{"formula": "As1 P2 Sb3 Sc6", "sg": "No. 12", "xc": "optB88-vdW", "DOS within ~0.4 eV of EF [states/eV per atom]": 0.245}
{"formula": "Ca1 Ir1 Nb2 Pt1", "sg": "No. 42", "xc": "r²SCAN", "remark": "doubtful: the cell and its end members may not have kept one structure", "energy of mixing ΔE_mix (reference states: CaNb2Ir2 and CaNb2Pt2, both in space group I4/mmm) [meV/atom]": -2.670}
{"formula": "Ca1 O4 U1", "sg": "No. 166", "case": "neutral U monovacancy, 24-atom cell", "xc": "GGA-PBEsol", "net spin magnetisation per cell [μ_B]": 6, "maximum local spin moment [μ_B]": 1.029}
{"formula": "In1 N7 Sc6", "sg": "No. 139", "case": "N-site O (site 2 of 4), 7.14% O", "xc": "HSE", "calculated largest Eg near the Fermi energy [eV]": 0.734, "calculated energy separation between the highest filled and lowest empty states [eV]": 0.000}
{"formula": "Eu4Zn7CuGa8", "sg": "I-42m", "xc": "GGA-PBEsol", "remark": "not the ground state", "average volume per atom [A^3/atom]": 18.4}
{"formula": "Fe2 Ni5 Pt2", "case": "thin (100)-oriented layer, about 12 Å thick (on the ordered crystal's own axes), with Pd for the outermost Ni", "xc": "HISS", "vacuum work function [eV]": 4.96}
{"formula": "KScSeTe", "sg": "R3m", "xc": "HLE17", "effective mass of electrons [m0]": 1.04}
{"formula": "Co8 Cu1 Sc3", "sg": "No. 8", "case": "Co-site Fe (site 2 of 4), 1 in 24", "xc": "HSE", "DOS within ~0.4 eV of EF [states/eV per atom]": 0.305, "electron spin polarization in an energy window around EF [%]": 5.66, "net spin magnetisation per cell [μ_B]": 35.39, "maximum local spin moment [μ_B]": 3.020}